Calculated properties

Q: What does PET-OMat-S (machine-learned potential) give for Ba2SiS2Se2 (P21/m, #11)?
A: The shear modulus (Hill average) is 13.69 GPa, the Young's modulus (Hill average) is 35.06 GPa, the Poisson's ratio (Hill average) is 0.281, the longitudinal speed of sound in a polycrystal is 3.283 km/s, the transverse speed of sound in a polycrystal is 1.813 km/s and the elastic Debye temperature is 193.8 K.

Task: estimate the PET-MAD-S 1.6 (machine-learned potential) result for Ca4SbTe2Cl (I4/mmm, #139).
Answer: shear modulus (Hill average) 24.80 GPa, Young's modulus (Hill average) 60.07 GPa, elastic constant C11 89.13 GPa, elastic constant C12 13.48 GPa, elastic constant C13 13.79 GPa and elastic constant C33 57.34 GPa

Task: estimate the SevenNet-l3i5 (machine-learned potential) result for Ba2ScTiO6 (Fm-3m).
Answer: shear modulus (Hill average) 71.46 GPa, Young's modulus (Hill average) 183.6 GPa, elastic constant C11 241.2 GPa, elastic constant C12 92.79 GPa, elastic constant C44 69.67 GPa and Poisson's ratio (Hill average) 0.285

Q: What does SevenNet-l3i5 (machine-learned potential) give for Sr4ZnCuO6 (C2/m, #12)?
A: The shear modulus (Hill average) is 48.51 GPa, the Young's modulus (Hill average) is 123.2 GPa, the Poisson's ratio (Hill average) is 0.270, the longitudinal speed of sound in a polycrystal is 5.403 km/s, the transverse speed of sound in a polycrystal is 3.034 km/s and the elastic Debye temperature is 406.6 K.

Q: What does PET-OMat-S (machine-learned potential) give for TiRhBi (F-43m)?
A: The shear modulus (Hill average) is 34.68 GPa, the Young's modulus (Hill average) is 94.67 GPa, the elastic constant C11 is 164.2 GPa, the elastic constant C12 is 92.99 GPa, the elastic constant C44 is 34.09 GPa and the Poisson's ratio (Hill average) is 0.365.

Q: What does SevenNet-0 (machine-learned potential) give for NbNi2Al (P63/mmc)?
A: The shear modulus (Hill average) is 36.31 GPa, the Young's modulus (Hill average) is 102.2 GPa, the elastic constant C11 is 239.1 GPa, the elastic constant C12 is 152.8 GPa, the elastic constant C13 is 147.9 GPa and the elastic constant C33 is 275.8 GPa.

Q: What does PET-OMat-S (machine-learned potential) give for TiNi2Si2 (I4/mmm, #139)?
A: The shear modulus (Hill average) is 54.77 GPa, the Young's modulus (Hill average) is 147.7 GPa, the elastic constant C11 is 191.2 GPa, the elastic constant C12 is 129.8 GPa, the elastic constant C13 is 146.5 GPa and the elastic constant C33 is 265.7 GPa.

Q: What does GGA-PBEsol give for Na2BF5 (I41/amd)?
A: The shear modulus (Hill average) is 15.80 GPa, the Young's modulus (Hill average) is 40.27 GPa, the elastic constant C11 is 47.65 GPa, the elastic constant C12 is 16.47 GPa, the elastic constant C13 is 22.94 GPa and the elastic constant C33 is 48.41 GPa.

Task: estimate the GGA-PBEsol result for Sc5GaN6 (Pmmm).
Answer: shear modulus (Hill average) 147.6 GPa, Young's modulus (Hill average) 359.8 GPa, Poisson's ratio (Hill average) 0.218, longitudinal speed of sound in a polycrystal 9.231 km/s and transverse speed of sound in a polycrystal 5.540 km/s

Task: estimate the MACE-MPA-0 (machine-learned potential) result for La2Au4Zn2GaSn (C222, #21).
Answer: shear modulus (Hill average) 14.41 GPa, Young's modulus (Hill average) 40.74 GPa, highest zone-centre vibration of the computed cell 169.5 cm⁻¹, energy of mixing from LaAu2ZnGa and LaAu2ZnSn in the I-4m2 structure -2.274 meV/atom, Poisson's ratio (Hill average) 0.414 and longitudinal speed of sound in a polycrystal 3.077 km/s

Task: estimate the SG4 result for strontium thioaluminate (I422, #97).
Answer: shear modulus (Hill average) 24.98 GPa, Young's modulus (Hill average) 61.80 GPa, elastic constant C11 60.97 GPa, elastic constant C12 20.83 GPa and elastic constant C13 19.55 GPa

Task: estimate the SevenNet-0 (machine-learned potential) result for SrRhSi (P4/nmm, #129) (remark: doubtful: it relaxed to a cell whose proportions differ from the given one's by over 8%).
Answer: shear modulus (Hill average) 20.46 GPa, Young's modulus (Hill average) 52.46 GPa, elastic constant C11 100.3 GPa, elastic constant C12 48.80 GPa, elastic constant C13 28.36 GPa and elastic constant C33 31.29 GPa

Q: What does SevenNet-l3i5 (machine-learned potential) give for Cs2Ga2Bi2O (C2/m)?
A: The shear modulus (Hill average) is 8.15 GPa, the Young's modulus (Hill average) is 19.99 GPa, the highest zone-centre vibration of the computed cell is 615.4 cm⁻¹, the Poisson's ratio (Hill average) is 0.226, the longitudinal speed of sound in a polycrystal is 2.043 km/s and the transverse speed of sound in a polycrystal is 1.216 km/s.

Task: estimate the r²SCAN result for monoclinic AlNbO4 (C2/m).
Answer: shear modulus (Hill average) 83.43 GPa, Young's modulus (Hill average) 218.9 GPa, Poisson's ratio (Hill average) 0.312, longitudinal speed of sound in a polycrystal 8.394 km/s and transverse speed of sound in a polycrystal 4.388 km/s

Q: What does PET-OMat-S (machine-learned potential) give for BaCaZn2In2 (P-3m1, #164)?
A: The shear modulus (Hill average) is 19.45 GPa, the Young's modulus (Hill average) is 48.81 GPa, the elastic constant C11 is 75.96 GPa, the elastic constant C12 is 25.35 GPa, the elastic constant C13 is 13.81 GPa and the elastic constant C33 is 49.99 GPa.

Q: What does r²SCAN give for YCu4In (F-43m, #216)?
A: The shear modulus (Hill average) is 56.24 GPa, the Young's modulus (Hill average) is 144.9 GPa, the elastic constant C11 is 175.0 GPa, the elastic constant C12 is 83.81 GPa, the elastic constant C44 is 64.72 GPa and the Poisson's ratio (Hill average) is 0.288.

Q: What does SevenNet-l3i5 (machine-learned potential) give for AgPbTeF (P4/nmm, #129)?
A: The shear modulus (Hill average) is 4.79 GPa, the Young's modulus (Hill average) is 13.85 GPa, the elastic constant C11 is 65.62 GPa, the elastic constant C12 is 26.18 GPa, the elastic constant C13 is 35.94 GPa and the elastic constant C33 is 54.23 GPa.

Task: estimate the BEEF-vdW result for BaIn2Te2Se2 (C2, #5).
Answer: shear modulus (Hill average) 12.00 GPa, Young's modulus (Hill average) 30.11 GPa, highest zone-centre vibration of the computed cell 204.1 cm⁻¹, energy of mixing from BaIn2Te4 and BaIn2Se4 in the I422 structure 11.98 meV/atom, Poisson's ratio (Hill average) 0.254 and longitudinal speed of sound in a polycrystal 2.687 km/s

Q: What does PET-OMAD-S (machine-learned potential) give for AuIn2Pd2Sb (R-3m, #166)?
A: The shear modulus (Hill average) is 23.18 GPa, the Young's modulus (Hill average) is 64.69 GPa, the elastic constant C11 is 144.2 GPa, the elastic constant C12 is 96.07 GPa, the elastic constant C13 is 82.93 GPa and the elastic constant C33 is 120.8 GPa.

Q: What does PET-OMat-S+D3(BJ) (machine-learned potential) give for Zn3HgSe4 (Cm, #8)?
A: The shear modulus (Hill average) is 21.91 GPa, the Young's modulus (Hill average) is 58.34 GPa, the highest zone-centre vibration of the computed cell is 218.4 cm⁻¹, the energy of mixing from ZnSe and HgSe in the P63mc structure is 18.95 meV/atom, the Poisson's ratio (Hill average) is 0.331 and the longitudinal speed of sound in a polycrystal is 3.774 km/s.

Q: What does MACE-MPA-0 (machine-learned potential) give for Fe3CoMn2 (P4/mmm)?
A: The shear modulus (Hill average) is 70.73 GPa, the Young's modulus (Hill average) is 176.3 GPa, the elastic constant C11 is 249.1 GPa, the elastic constant C12 is -10.22 GPa, the elastic constant C13 is 97.82 GPa and the elastic constant C33 is 180.6 GPa.

Q: What does PET-MAD-S 1.6 (machine-learned potential) give for RuCu2Al3 (P-3m1)?
A: The shear modulus (Hill average) is 69.94 GPa, the Young's modulus (Hill average) is 180.5 GPa, the elastic constant C11 is 272.6 GPa, the elastic constant C12 is 97.31 GPa, the elastic constant C13 is 65.65 GPa and the elastic constant C33 is 289.9 GPa.

Q: What does PET-OMat-S (machine-learned potential) give for AgGaGeSe4 (I-4)?
A: The shear modulus (Hill average) is 17.09 GPa, the Young's modulus (Hill average) is 43.01 GPa, the elastic constant C11 is 43.43 GPa, the elastic constant C12 is 19.04 GPa, the elastic constant C13 is 24.40 GPa and the elastic constant C33 is 45.73 GPa.

Task: estimate the PET-OMAD-S (machine-learned potential) result for SrMgAu2Ge2 (P-3m1).
Answer: shear modulus (Hill average) 30.84 GPa, Young's modulus (Hill average) 80.81 GPa, elastic constant C11 150.3 GPa, elastic constant C12 67.42 GPa, elastic constant C13 40.07 GPa and elastic constant C33 82.81 GPa